compound; space group; case; functional; result
Mn2AuC; R-3m; -; DFT (r2SCAN); "lattice constant a 2.925 Å; lattice constant c 19.74 Å"
Sc6Sn2Si; P31m, trigonal; niobium incorporated on the scandium sublattice (12-fold site), 1 of 18 replaced; DFT-PBEsol; "lattice constant a 7.635 Å; lattice constant c 3.829 Å; mean distance from the doped site to its 12 nearest neighbours 3.064 Å; change in volume per atom -1.194 %"
Rb2KAu3Bi2; R-3m, rhombohedral; selenium incorporated on the bismuth sublattice, 1 of 8 replaced; DFT (r2SCAN); "lattice constant a 6.538 Å; lattice constant c 22.22 Å; mean distance from the doped site to its 3 nearest neighbours 2.899 Å; change in volume per atom 0.682 %"
CdGaSbTe; R3m, rhombohedral; -; DFT (r2SCAN); "lattice constant a 4.445 Å; lattice constant c 22.34 Å"
YPd4Al3; R-3m, rhombohedral; -; DFT (r2SCAN); "lattice constant a 4.281 Å; lattice constant c 25.22 Å"
Cu2InBSe4; I-4, tetragonal; chlorine incorporated on the selenium sublattice, 1 of 20 replaced; DFT (r2SCAN); "lattice constant a 5.518 Å; lattice constant c 10.95 Å; mean distance from the doped site to its nearest neighbour 1.860 Å; change in volume per atom 1.204 %"
MgSc4PdCu2; R-3m, rhombohedral; nickel incorporated on the palladium sublattice, 1 of 4 replaced; DFT (r2SCAN); "lattice constant a 4.694 Å; lattice constant c 23.14 Å; mean distance from the doped site to its 8 nearest neighbours 2.744 Å; change in volume per atom -0.896 %"
Pt4PdS8; R-3m, rhombohedral; -; DFT (r2SCAN); "lattice constant a 7.092 Å; lattice constant c 17.59 Å"
In3AlN2P2; Cm; -; DFT (r2SCAN); "lattice constant a 6.522 Å; lattice constant b 3.763 Å; lattice constant c 12.59 Å; density 5.037 g/cm³; mean distance to the nearest neighbour 2.173 Å; mean distance from In to its nearest neighbour 2.230 Å"
GeSiC; I-4m2; P substituting for Si, 1 in 10; DFT (r2SCAN); "lattice constant a 3.378 Å; lattice constant c 14.64 Å; mean distance from the doped site to its 2 nearest neighbours 1.927 Å; change in volume per atom -0.410 %"
Bi2O2Se; I4/mmm; Al substituting for Bi, 1 in 10; DFT (r2SCAN); "lattice constant a 3.872 Å; lattice constant c 12.33 Å; mean distance from the doped site to its 4 nearest neighbours 1.831 Å; change in volume per atom -0.688 %"
Ni5Sb2; P-1, triclinic; bismuth incorporated on the antimony sublattice (10-fold site), 1 of 8 replaced; DFT (r2SCAN); "lattice constant a 5.427 Å; lattice constant b 6.095 Å; lattice constant c 6.973 Å; mean distance from the doped site to its 10 nearest neighbours 2.659 Å; change in volume per atom 1.039 %"